LiSnAs [R-3m] was studied in PET-OMAD-S (machine-learned potential), where its B_0 equals 40 GPa.
Sn2Cd2SeTe3 [Pm] was studied in GGA-PBEsol, where its B_0 equals 35 GPa.
trigonal Mg3S2Te4Zn3 [P3m1, trigonal] was studied in GGA-PBEsol, where its B_0 equals 47 GPa.
orthorhombic ordered Ba0.5Sr0.5PdGe3 [Amm2, orthorhombic] was studied in GGA-PBEsol, where its B_0 equals 81 GPa.
tetragonal CoNb2Ru [P4/mmm, tetragonal] was studied in GGA-PBEsol, where its B_0 equals 238 GPa.
Within GGA-PBEsol, MnFeF6 [R-3] (remark: not the ground state) is found to have a B_0 of 13 GPa.
Within PET-OMAD-S (machine-learned potential), monoclinic S4Se2TeZn7 [Cm, monoclinic] is found to have a B_0 of 67 GPa.
Within GGA-PBEsol, hexagonal Au5Cd [P-62m, hexagonal] is found to have a B_0 of 156 GPa.
Within HISS, InSnCu4 [F-43m] is found to have a B_0 of 99 GPa.
trigonal AlCaHSn [P3m1, trigonal] was studied in PET-OMat-S+D3(BJ) (machine-learned potential), where its B_0 equals 46 GPa.
Within PET-MAD-S 1.6 (machine-learned potential), triclinic AgCaKSSe [P-1, triclinic] is found to have a B_0 of 18 GPa.
NaICl6 [R-3] was studied in PBEsol+SOC, where its B_0 equals 11 GPa.
Within MACE-MPA-0+D3(BJ) (machine-learned potential), Cs6Ag3AuI2 [I4mm] is found to have a B_0 of 11 GPa.
Within PET-OMat-S+D3(BJ) (machine-learned potential), AlInGa4P2As4 [C222] is found to have a B_0 of 69 GPa.
Within GGA-PBEsol, orthorhombic PdRuSi2 [Pmc2_1, orthorhombic] is found to have a B_0 of 205 GPa.
tetragonal MoNiRu2 [P4/mmm, tetragonal] was studied in GGA-PBEsol, where its B_0 equals 304 GPa.
Within PET-MAD-S 1.6 (machine-learned potential), hexagonal CInTaW [P-6m2, hexagonal] is found to have a B_0 of 158 GPa.
Within PET-OMAD-S (machine-learned potential), orthorhombic B3NP2 [Imm2, orthorhombic] is found to have a B_0 of 202 GPa.
Within AM05, cubic HfMgNi2 [Fm-3m, cubic] is found to have a B_0 of 137 GPa.
tetragonal ordered Cs0.5Na0.5InSi [P4mm, tetragonal] was studied in PET-MAD-S 1.6 (machine-learned potential), where its B_0 equals 21 GPa.
tetragonal Ag3PdSc4 [P4/mmm, tetragonal] was studied in MACE-MPA-0 (machine-learned potential), where its B_0 equals 75 GPa.
tetragonal Cu2VZn3 [P4/mmm, tetragonal] was studied in GGA-PBEsol, where its B_0 equals 146 GPa.
Within GGA-PBEsol, orthorhombic CN2NbTi2 [Imm2, orthorhombic] is found to have a B_0 of 299 GPa.
Within HSE, cubic FeNi7 [Fm-3m, cubic] (remark: doubtful: the cell isn't fully relaxed) is found to have a B_0 of 159 GPa.
Within GGA-PBEsol, BaZnAl3 [I-4m2] is found to have a B_0 of 55 GPa.
Within GGA-PBEsol, Ag4TiGeS6 [P1] is found to have a B_0 of 58 GPa.
tetragonal AcBrS [P4/nmm, tetragonal] was studied in GGA-PBEsol, where its B_0 equals 51 GPa.
Within GGA-PBEsol, monoclinic CoNi3Pd2Pt2 [C2/m, monoclinic] is found to have a B_0 of 231 GPa.
LaPtNiGa [R3m] was studied in GGA-PBEsol, where its B_0 equals 99 GPa.
tetragonal Cd2GaLiS4 [I-42m, tetragonal] was studied in GGA-PBEsol, where its B_0 equals 52 GPa.
NbRuRhCu [Pmmm] was studied in MACE-MPA-0 (machine-learned potential), where its B_0 equals 257 GPa.
Within MACE-MPA-0+D3(BJ) (machine-learned potential), CaZn3O4 [R-3m] is found to have a B_0 of 160 GPa.